Compound & Symmetry & Method & Result \\
\hline
CdAg$_{2}$Rb$_{3}$Cl$_{9}$ & P$\bar{3}$m1 & r²SCAN+rVV10 & 4p orbital population per Rb atom (occupied states) 6.0; Rb 4p-band center vs. E$_{F}$ (occupied states) -9.60 eV; 4d orbital population per Ag atom (occupied states) 9.5; Ag 4d-band center vs. E$_{F}$ (occupied states) -3.56 eV; 4d orbital population per Cd atom (occupied states) 10; Cd 4d-band center vs. E$_{F}$ (occupied states) -7.68 eV \\
Ag$_{2}$PTeSe$_{4}$ & P1 & r²SCAN+rVV10 & elastic modulus c$_{11}$ 47.9 GPa; elastic modulus c$_{12}$ 23.2 GPa; elastic modulus c$_{13}$ 21.5 GPa; elastic modulus c$_{22}$ 55.4 GPa; elastic modulus c$_{23}$ 27.2 GPa; elastic modulus c$_{33}$ 47.3 GPa \\